Relaxed structures from a DFT study of one Nb atom on free-standing monolayer 1H-WS2 with two neighbouring S vacancies in the upper face

They can include metastable forms and reference structures, such as a clean host or a free molecule. Learned potentials proposed many of the starting structures, and made any amorphous part.

A slab (NbS52W27, net moment 3 μB), relaxed in r2SCAN+rVV10:
80
Lattice="14.2655 8.2362 0 -14.2655 8.2362 0 0 0 17" pbc="T T F"
S -0.803 1.467 6.742
S 0.818 15.079 6.718
S 2.359 1.46 6.921
S -2.4 4.182 6.939
S -10.238 6.839 6.916
S 11.817 6.839 6.869
S -5.547 4.135 7.024
S 0.805 4.143 6.984
S -7.126 6.895 7.047
S -0.793 6.913 7.033
S 0.792 9.619 7.044
S 10.283 9.627 6.95
S 2.411 12.331 6.957
S 5.587 12.333 7.01
S -0.803 12.359 6.978
S 3.967 4.109 7.096
S 7.122 4.133 7.106
S -3.971 6.911 7.051
S 2.387 6.862 7.074
S 5.552 6.853 7.102
S 8.72 6.876 7.066
S -8.741 9.65 7.073
S -5.563 9.643 7.091
S -2.381 9.646 7.065
S 3.974 9.592 7.058
S 7.141 9.596 7.053
S -3.979 12.367 7.06
W 13.542 7.839 8.221
W -11.948 7.775 8.343
W 0.673 2.231 8.44
W -2.32 2.312 8.408
W -0.803 5.035 8.539
W 10.387 7.826 8.539
W -2.333 13.328 8.539
W 3.966 13.268 8.516
W 0.815 13.371 8.45
W 3.891 2.254 8.619
W -7.129 5.046 8.59
W -3.954 5.048 8.575
W 2.356 5.012 8.621
W 8.735 5.059 8.642
W -8.753 7.789 8.582
W -5.555 7.799 8.631
W -2.375 7.806 8.615
W 0.792 7.792 8.615
W 3.962 7.781 8.646
W 7.154 7.791 8.642
W 2.378 10.547 8.584
W 5.562 10.529 8.607
W 8.747 10.537 8.579
W -3.955 10.557 8.64
W -0.774 10.573 8.6
W 5.538 5.031 8.674
W -7.154 10.538 8.661
S -10.454 6.869 10.042
S -2.094 15.246 10.044
S 2.05 1.193 10.122
S 0.708 4.006 10.087
S -5.528 4.128 10.145
S -2.335 4.051 10.075
S 10.453 9.65 10.072
S 5.53 12.384 10.133
S -0.716 12.505 10.11
S 2.349 12.454 10.079
S 3.908 4.076 10.202
S 7.145 4.135 10.225
S -0.795 6.843 10.151
S -7.172 6.871 10.163
S -3.953 6.861 10.17
S 2.354 6.85 10.191
S 5.557 6.881 10.216
S 8.816 6.921 10.162
S -8.783 9.585 10.185
S -5.546 9.625 10.206
S -2.349 9.649 10.182
S 0.801 9.646 10.164
S 3.957 9.645 10.176
S 7.172 9.639 10.175
S -3.893 12.424 10.166
Nb 0.607 15.494 10.282

A slab (NbS52W27, net moment 1 μB), relaxed in r2SCAN+rVV10:
80
Lattice="14.2655 8.2362 0 -14.2655 8.2362 0 0 0 17" pbc="T T F"
Nb -13.47 8.69 6.23
S 2.585 1.498 7.347
S -0.945 1.425 7.359
S 0.761 14.935 7.359
S -2.41 15.079 7.432
S -2.432 4.131 7.54
S 0.812 4.16 7.476
S -10.264 6.862 7.478
S 10.241 9.626 7.543
S -0.811 12.288 7.541
S 2.362 12.298 7.539
S -5.567 4.122 7.619
S 7.15 4.128 7.643
S 4.018 4.166 7.599
S -7.118 6.869 7.611
S -3.974 6.87 7.629
S -0.803 6.876 7.597
S 2.391 6.877 7.611
S 5.56 6.875 7.648
S 8.704 6.863 7.614
S -8.652 9.634 7.598
S -5.533 9.613 7.648
S -2.384 9.598 7.633
S 0.786 9.59 7.618
S 3.964 9.596 7.629
S 7.122 9.61 7.633
S -3.971 12.342 7.614
S 5.552 12.341 7.597
W 0.834 2.183 8.854
W -11.97 7.877 8.852
W -0.802 16.006 8.86
W -2.382 2.235 9.025
W 0.741 13.284 9.022
W 3.988 2.304 9.121
W -0.798 4.987 9.087
W 2.374 5.011 9.125
W -8.742 7.788 9.124
W 10.353 7.79 9.105
W -2.343 13.304 9.105
W 3.917 13.288 9.087
W -7.15 5.041 9.173
W -3.969 5.022 9.167
W 5.562 5.043 9.203
W 8.74 5.046 9.191
W -5.553 7.777 9.202
W -2.378 7.766 9.189
W 0.79 7.761 9.174
W 3.96 7.777 9.202
W 7.148 7.789 9.203
W -7.119 10.532 9.203
W -3.947 10.531 9.202
W -0.791 10.525 9.177
W 2.366 10.524 9.167
W 5.537 10.532 9.189
W 8.721 10.525 9.177
S 2.214 1.283 10.56
S 0.751 3.922 10.56
S -10.501 6.929 10.555
S 12.103 6.986 10.61
S -2.327 4.013 10.651
S -5.553 4.119 10.739
S 3.93 4.094 10.723
S -0.786 6.786 10.707
S 2.358 6.813 10.733
S -7.189 6.873 10.732
S 8.795 6.894 10.727
S -8.757 9.593 10.722
S 0.791 9.604 10.739
S 10.406 9.59 10.683
S -3.898 12.405 10.727
S 2.31 12.449 10.651
S 5.482 12.4 10.707
S -0.759 12.45 10.684
S 7.153 4.13 10.767
S -3.958 6.838 10.754
S 5.557 6.872 10.77
S -5.538 9.612 10.769
S -2.359 9.607 10.758
S 3.945 9.627 10.754
S 7.142 9.627 10.757

A slab (NbS52W27, net moment 1 μB), relaxed in r2SCAN+rVV10:
80
Lattice="14.2655 8.2362 0 -14.2655 8.2362 0 0 0 17" pbc="T T F"
Nb 11.739 8.398 6.409
S -2.025 14.441 6.572
S -0.723 1.621 6.802
S 0.878 15.041 7.1
S 0.825 4.133 7.348
S -2.429 4.206 7.324
S -11.887 9.603 7.304
S 10.138 9.827 7.34
S -0.67 12.202 7.333
S 3.964 4.11 7.437
S 7.119 4.118 7.429
S -5.604 4.199 7.45
S -10.277 6.873 7.354
S -0.791 6.899 7.424
S 8.734 6.906 7.369
S -8.737 9.625 7.445
S -2.37 9.593 7.445
S 7.085 9.633 7.448
S -3.981 12.286 7.354
S 2.418 12.3 7.353
S 5.562 12.352 7.441
S -7.15 6.897 7.466
S -3.985 6.9 7.462
S 2.39 6.858 7.456
S 5.546 6.867 7.458
S -5.568 9.606 7.46
S 0.815 9.57 7.454
S 3.964 9.595 7.465
W 13.343 7.819 8.293
W -2.32 2.294 8.731
W 0.654 2.18 8.751
W -11.987 7.689 8.793
W -2.283 13.267 8.757
W 0.862 13.345 8.798
W -0.797 5.014 8.908
W 8.765 5.06 8.919
W 10.332 7.94 8.863
W 3.943 13.283 8.94
W 3.897 2.263 8.966
W -3.973 5.049 8.989
W 2.369 5 8.983
W 5.546 5.028 9.007
W -7.164 5.072 9.029
W -8.767 7.797 8.997
W -5.566 7.796 9.038
W -2.376 7.781 9.017
W 0.799 7.758 9.018
W 3.963 7.772 9.031
W 7.159 7.793 8.991
W -7.15 10.537 9.011
W -3.953 10.531 8.989
W -0.764 10.509 8.993
W 2.375 10.53 9.003
W 5.533 10.535 9.027
W 8.66 10.6 9.001
S 12.133 7.022 10.139
S 2.105 1.222 10.387
S 0.716 3.941 10.424
S -2.315 4.006 10.437
S 10.433 9.684 10.431
S -3.852 12.45 10.442
S -0.719 12.507 10.412
S 7.187 4.158 10.536
S -0.791 6.799 10.546
S -10.47 6.876 10.477
S 8.834 6.896 10.481
S 2.321 12.461 10.489
S 3.927 4.074 10.555
S -5.555 4.159 10.585
S 2.369 6.814 10.579
S -7.19 6.901 10.591
S -3.957 6.858 10.582
S 5.579 6.861 10.57
S -8.788 9.622 10.558
S -5.549 9.648 10.579
S -2.368 9.638 10.571
S 0.798 9.611 10.578
S 3.945 9.621 10.59
S 7.143 9.611 10.581
S 5.494 12.389 10.566

A slab (NbS52W27, net moment 1 μB), relaxed in r2SCAN+rVV10:
80
Lattice="14.2655 8.2362 0 -14.2655 8.2362 0 0 0 17" pbc="T T F"
Nb -0.862 15.972 6.084
S -0.746 1.444 7.498
S 0.879 15.102 7.499
S 11.793 6.807 7.593
S -11.786 9.666 7.605
S -2.372 4.111 7.697
S 0.856 4.134 7.684
S -10.256 6.908 7.684
S -0.77 6.871 7.75
S 10.297 9.629 7.681
S -0.777 12.337 7.681
S 2.376 12.36 7.697
S 5.567 12.368 7.75
S -5.537 4.131 7.759
S 4.009 4.142 7.77
S -7.103 6.879 7.771
S -3.944 6.869 7.774
S 2.408 6.878 7.771
S 5.561 6.876 7.796
S 8.699 6.866 7.758
S -8.672 9.635 7.77
S -5.528 9.612 7.796
S -2.363 9.608 7.773
S 0.811 9.61 7.759
S 3.979 9.619 7.774
S 7.141 9.62 7.773
S -3.968 12.334 7.758
S -7.116 12.362 7.793
W 0.843 2.195 9.124
W -11.941 7.866 9.124
W -0.765 16.029 9.058
W -2.308 2.19 9.169
W 0.744 13.376 9.17
W -7.121 5.046 9.325
W -3.931 5.015 9.307
W -0.761 4.989 9.257
W 2.398 5.026 9.309
W -8.713 7.797 9.309
W -2.349 7.773 9.33
W 0.811 7.779 9.325
W 7.155 7.796 9.344
W 10.347 7.805 9.252
W -10.297 10.525 9.299
W -3.935 10.531 9.344
W 5.558 10.549 9.33
W 8.755 10.531 9.308
W -0.766 10.551 9.308
W 2.379 10.558 9.307
W -5.518 13.285 9.334
W -2.331 13.292 9.252
W 3.942 13.317 9.257
W 5.568 5.044 9.357
W -5.525 7.777 9.351
W 3.974 7.796 9.351
W -7.112 10.534 9.357
S -2.176 15.214 10.747
S -2.297 3.989 10.791
S 0.78 3.973 10.779
S -10.433 6.923 10.779
S -12.019 9.531 10.809
S 10.438 9.598 10.824
S -0.733 12.474 10.824
S 2.308 12.486 10.791
S -5.515 4.116 10.878
S 3.954 4.101 10.892
S -3.922 6.835 10.894
S -0.764 6.806 10.862
S 2.379 6.848 10.895
S -7.143 6.87 10.895
S 5.567 6.885 10.916
S 8.795 6.899 10.873
S -8.735 9.607 10.892
S -5.518 9.612 10.916
S -2.332 9.623 10.892
S 0.808 9.635 10.878
S 7.169 9.639 10.892
S 3.96 9.656 10.894
S -7.099 12.372 10.915
S -3.891 12.401 10.873
S 5.514 12.405 10.862

A slab (NbS52W27, net moment 3 μB), relaxed in r2SCAN+rVV10:
80
Lattice="14.2655 8.2362 0 -14.2655 8.2362 0 0 0 17" pbc="T T F"
S 0.943 14.998 6.731
S -0.808 1.406 6.813
S -2.373 4.211 6.949
S 11.79 6.812 6.924
S -10.247 6.853 6.993
S -11.874 9.578 7.024
S 10.239 9.555 7.003
S -0.787 12.309 6.991
S 2.414 12.273 6.971
S 5.58 12.304 7.049
S -5.553 4.098 7.055
S 0.804 4.088 7.054
S 3.965 4.078 7.138
S 2.391 6.816 7.119
S 5.552 6.816 7.147
S 8.702 6.829 7.121
S -7.121 6.862 7.085
S -3.97 6.886 7.081
S -0.78 6.879 7.07
S 3.979 9.547 7.093
S -8.72 9.609 7.121
S -5.555 9.612 7.127
S -2.383 9.607 7.092
S 0.801 9.573 7.076
S 7.131 9.564 7.099
S -3.963 12.334 7.106
S -7.135 12.335 7.152
Nb -0.67 15.917 8.282
W -2.395 2.314 8.426
W 0.838 13.296 8.437
W 0.702 2.171 8.548
W -11.937 7.676 8.462
W -7.13 5.014 8.626
W -3.957 5.024 8.599
W -0.793 5.015 8.586
W -8.728 7.753 8.64
W -2.369 7.774 8.647
W 10.339 7.768 8.614
W -0.771 10.528 8.624
W 2.387 10.504 8.618
W 5.552 10.497 8.648
W 8.729 10.51 8.628
W 3.961 13.247 8.555
W -2.307 13.294 8.58
W 2.357 4.975 8.672
W 5.54 4.994 8.716
W 3.962 7.744 8.689
W -5.548 7.767 8.667
W 0.798 7.756 8.655
W 7.145 7.755 8.693
W -10.346 10.463 8.668
W -7.139 10.502 8.703
W -3.948 10.518 8.678
W -5.526 13.257 8.694
S -2.35 4.051 10.11
S -10.41 6.82 10.114
S -12.071 9.41 10.127
S 2.343 12.421 10.099
S -0.682 12.457 10.109
W -1.199 0.981 10.222
S 0.709 3.98 10.164
S -5.532 4.11 10.18
S -7.151 6.831 10.209
S -3.948 6.83 10.202
S -0.792 6.822 10.193
S 2.356 6.817 10.236
S 8.777 6.868 10.232
S 12.073 6.974 10.185
S -8.76 9.556 10.237
S -5.533 9.589 10.247
S -2.34 9.613 10.216
S 0.803 9.612 10.197
S 3.955 9.61 10.217
S 7.155 9.613 10.221
S 10.409 9.608 10.167
S -3.873 12.383 10.209
S 5.522 12.355 10.171
S 3.916 4.046 10.252
S 5.55 6.842 10.264
S -7.116 12.333 10.269

A slab (NbS52W27, net moment 3 μB), relaxed in r2SCAN+rVV10:
80
Lattice="14.2655 8.2362 0 -14.2655 8.2362 0 0 0 17" pbc="T T F"
S 1.46 14.426 6.448
S -1.038 1.793 7.047
S -12.021 9.512 7
S -10.025 6.748 7.119
Nb 0.203 16.232 7.094
S 0.755 4.28 7.203
S 2.54 12.072 7.234
S -0.795 12.335 7.242
S 3.934 4.084 7.324
S -2.498 4.28 7.317
S -8.726 9.601 7.311
S 10.165 9.662 7.329
S 5.668 12.249 7.329
S -5.551 4.145 7.412
S 7.139 4.125 7.379
S 5.55 6.829 7.408
S -7.058 6.865 7.374
S -3.978 6.934 7.41
S -0.824 6.928 7.377
S 2.381 6.872 7.384
S 8.727 6.883 7.386
S 12.04 7.041 7.401
S 4.007 9.515 7.4
S -5.544 9.642 7.391
S -2.384 9.639 7.382
S 0.797 9.572 7.372
S 7.127 9.572 7.414
S -3.933 12.413 7.363
W -11.804 7.456 8.432
W 0.646 2.366 8.589
W 0.993 13.258 8.553
W -2.513 2.38 8.813
W -10.438 10.409 8.779
W 4.04 13.194 8.776
W -7.13 5.036 8.948
W 2.333 4.994 8.876
W 5.517 4.981 8.93
W -0.831 5.054 8.873
W 8.743 5.06 8.939
W -8.715 7.755 8.855
W 10.311 7.843 8.936
W 2.412 10.445 8.931
W -7.168 10.524 8.92
W -3.949 10.581 8.94
W -0.764 10.568 8.894
W -2.282 13.351 8.867
W -4.001 5.11 8.972
W 3.965 7.726 8.978
W -5.55 7.823 8.972
W -2.387 7.829 8.969
W 0.784 7.772 8.95
W 7.136 7.752 8.977
W 5.56 10.479 8.966
W 8.681 10.543 8.976
W 13.139 8.44 9.123
S -12.236 9.276 10.083
S -10.436 6.804 10.294
S 2.38 12.431 10.323
S -0.589 12.546 10.307
S 0.715 3.967 10.363
S 3.867 3.959 10.407
S -8.866 9.584 10.403
S -2.376 4.111 10.466
S -5.571 4.152 10.54
S -0.803 6.846 10.497
S 2.348 6.784 10.502
S 5.54 6.786 10.529
S -7.183 6.892 10.495
S 8.759 6.874 10.516
S 12.009 6.942 10.544
S 0.778 9.627 10.499
S 3.964 9.572 10.539
S 10.334 9.65 10.506
S -5.567 9.672 10.508
S -2.346 9.697 10.501
S -7.142 12.34 10.488
S -3.867 12.436 10.463
S 5.519 12.355 10.474
S -3.97 6.928 10.552
S 7.126 9.584 10.551

A slab (NbS52W27, net moment 5 μB), relaxed in r2SCAN+rVV10:
80
Lattice="14.2655 8.2362 0 -14.2655 8.2362 0 0 0 17" pbc="T T F"
S 2.444 1.443 5.834
S -0.789 1.448 5.881
S 0.817 4.3 5.881
S -10.145 6.802 5.852
S 0.869 15.108 5.856
S -2.39 4.141 6.018
S -7.078 6.835 6.039
S -8.721 9.642 6.028
S -4.105 12.283 5.966
S 2.39 12.342 5.99
S 5.607 12.311 6.049
S -0.763 12.351 5.987
S -5.51 4.092 6.084
S 3.987 4.136 6.051
S 7.104 4.131 6.094
S -3.942 6.862 6.076
S -0.782 6.936 6.054
S 2.404 6.939 6.071
S 5.567 6.88 6.115
S 8.757 6.87 6.114
S -5.588 9.573 6.056
S -2.363 9.62 6.072
S 3.98 9.625 6.096
S 7.173 9.589 6.121
S 10.347 9.574 6.097
S 0.777 9.651 6.087
S -2.154 15.151 6.486
W 0.798 2.437 7.341
W -11.753 7.758 7.307
W -2.281 2.326 7.542
W -8.702 7.774 7.548
W -2.488 13.049 7.498
W 3.977 13.287 7.533
W 0.829 13.363 7.49
W 3.897 2.265 7.556
W -7.105 5.025 7.623
W -3.933 5.029 7.637
W -0.774 5.059 7.555
W 2.378 5.064 7.579
W -5.545 7.76 7.63
W -2.367 7.797 7.638
W 0.801 7.82 7.64
W -7.161 10.511 7.628
W -4.005 10.483 7.606
W -0.806 10.597 7.634
W 2.373 10.572 7.63
W -5.552 13.259 7.643
W 5.526 5.035 7.659
W 3.973 7.806 7.666
W 7.159 7.768 7.687
W 10.311 7.777 7.72
Nb 14.141 8.168 7.686
W 5.572 10.525 7.655
W 8.771 10.518 7.666
S 1.954 1.137 8.997
S -10.361 6.895 9.041
S 0.779 4.073 9.073
S -8.8 9.583 9.143
S 2.356 12.489 9.112
W -1.753 14.98 9.095
S -5.517 4.123 9.21
S -2.28 4.083 9.154
S 3.897 4.065 9.163
S -7.157 6.864 9.169
S -3.944 6.86 9.2
S -0.778 6.858 9.175
S 2.372 6.864 9.195
S 5.543 6.861 9.237
S -5.579 9.583 9.193
S -2.385 9.639 9.189
S 7.166 9.616 9.232
S 10.449 9.623 9.199
S 0.779 9.677 9.199
S 3.954 9.656 9.215
S -7.153 12.336 9.203
S -3.984 12.291 9.177
S 5.532 12.39 9.164
S -0.758 12.677 9.19
S 8.762 6.835 9.259
S 12.218 7.169 11.166

A slab (NbS52W27, net moment 3 μB), relaxed in r2SCAN+rVV10:
80
Lattice="14.2655 8.2362 0 -14.2655 8.2362 0 0 0 17" pbc="T T F"
S 1.459 14.865 6.522
S 11.325 6.697 6.819
S -0.816 1.353 7.125
S -11.829 9.623 7.138
S 2.528 12.218 7.097
S -0.79 12.462 7.075
S -2.4 4.158 7.192
S 0.815 4.156 7.189
S -10.094 6.883 7.173
S 0.799 9.612 7.232
S 10.226 9.636 7.199
S 5.646 12.32 7.238
Nb -0.691 15.358 7.188
S -5.534 4.144 7.282
S 3.973 4.112 7.32
S 7.103 4.113 7.348
S 5.525 6.839 7.349
S -7.075 6.888 7.307
S -3.958 6.904 7.296
S -0.792 6.882 7.259
S 2.39 6.867 7.293
S 8.586 6.864 7.316
S -8.687 9.635 7.322
S -5.558 9.622 7.342
S -2.385 9.644 7.263
S 4 9.561 7.288
S 7.12 9.59 7.304
S -4.05 12.308 7.268
W -11.889 7.648 8.538
W 1.015 13.362 8.471
W 0.803 2.232 8.666
W -2.41 2.259 8.7
W -0.766 10.62 8.742
W 4.02 13.259 8.714
W -2.428 13.372 8.666
W -7.107 5.044 8.849
W -3.942 5.05 8.826
W -0.79 4.998 8.772
W 2.36 5.02 8.835
W -2.357 7.811 8.837
W 0.791 7.796 8.823
W 10.283 7.802 8.766
W -10.338 10.482 8.837
W 2.397 10.528 8.786
W 8.712 10.54 8.836
W 5.526 5.017 8.918
W 8.702 5.04 8.878
W -8.681 7.79 8.852
W -5.523 7.791 8.893
W 3.947 7.772 8.888
W 7.093 7.789 8.906
W -7.137 10.531 8.916
W -3.946 10.547 8.867
W 5.558 10.526 8.852
W 13.385 8.413 9.269
S -0.651 12.61 10.13
S -12.083 9.37 10.249
S 2.359 12.474 10.242
S -2.332 4.027 10.328
S 0.746 3.982 10.313
S -10.419 6.84 10.261
S 10.361 9.613 10.343
S 0.771 9.686 10.342
S -5.517 4.134 10.406
S 3.894 4.065 10.431
S -0.781 6.834 10.365
S -7.129 6.861 10.439
S -3.909 6.869 10.422
S 2.33 6.853 10.417
S 8.745 6.901 10.408
S 11.908 6.943 10.397
S -8.771 9.595 10.444
S 3.939 9.644 10.411
S 7.14 9.644 10.439
S -2.29 9.69 10.372
S -3.878 12.425 10.378
S 5.53 12.385 10.376
S 7.136 4.127 10.478
S 5.515 6.861 10.476
S -5.515 9.628 10.459

A slab (NbS52W27, net moment 3 μB), relaxed in r2SCAN+rVV10:
80
Lattice="14.2655 8.2362 0 -14.2655 8.2362 0 0 0 17" pbc="T T F"
S 0.748 14.477 5.718
Nb 0.735 15.835 7.418
S -0.792 1.334 7.909
S -11.925 9.546 8.034
S -5.558 4.132 8.139
S -2.4 4.104 8.074
S 0.8 4.107 8.057
S 3.961 4.101 8.144
S -10.325 6.881 8.118
S -3.968 6.887 8.141
S -0.798 6.892 8.111
S 2.377 6.873 8.131
S 8.725 6.877 8.146
S 3.948 9.641 8.143
S 7.132 9.621 8.149
S 10.298 9.626 8.096
S -2.368 9.659 8.145
S 0.787 9.651 8.132
S 2.326 12.446 8.108
S 5.546 12.367 8.139
S -0.745 12.459 8.114
S -2.328 15.123 8.09
S 7.132 4.13 8.165
S -7.143 6.885 8.156
S 5.542 6.874 8.156
S -8.723 9.618 8.159
S -5.551 9.632 8.167
S -3.952 12.382 8.154
W 0.709 2.219 9.549
W -2.302 2.237 9.588
W -0.795 5.008 9.626
W 13.488 7.83 9.618
W 0.797 13.53 9.605
W -7.138 5.048 9.708
W -3.953 5.03 9.682
W 2.356 5.011 9.672
W 5.532 5.035 9.715
W 8.728 5.057 9.718
W -11.968 7.712 9.658
W -8.742 7.794 9.716
W -5.549 7.791 9.718
W -2.37 7.803 9.692
W 0.787 7.797 9.683
W 3.947 7.798 9.705
W 7.139 7.793 9.712
W 10.346 7.81 9.678
W -10.351 10.49 9.694
W -7.146 10.537 9.727
W 5.542 10.543 9.706
W 8.737 10.538 9.696
W -3.952 10.556 9.718
W -0.771 10.595 9.694
W 2.354 10.584 9.689
W -2.336 13.329 9.687
W 3.936 13.303 9.675
S 2.168 1.287 11.198
S -2.322 4.036 11.188
S 0.729 4.008 11.17
S -0.789 6.836 11.222
S 2.352 6.85 11.246
S 12.002 6.947 11.232
S 0.789 9.644 11.248
S 10.419 9.632 11.215
S -0.703 12.509 11.217
S 2.291 12.492 11.205
S -5.532 4.129 11.26
S 3.918 4.088 11.253
S 7.128 4.139 11.281
S -10.382 6.862 11.252
S -7.146 6.875 11.276
S -3.94 6.862 11.258
S 5.534 6.879 11.27
S 8.756 6.902 11.261
S -8.77 9.619 11.278
S -5.543 9.627 11.281
S -2.347 9.649 11.26
S 3.934 9.65 11.26
S 7.146 9.629 11.266
S -3.924 12.402 11.268
S 5.521 12.379 11.257
